Computed values

formula	symmetry	case	theory	result
Ge3Sn4C3	R3m	at 2.5 GPa	BEEF-vdW	mean density of states in a window of roughly ±0.2 eV centred on E_F 0.304 states/eV per atom
ordered PbS₀.₅Se₀.₂₅Te₀.₂₅	No. 160	ordered R3m structure with 10% unlike-atom pairs	r²SCAN	conduction-band effective mass 0.24 m0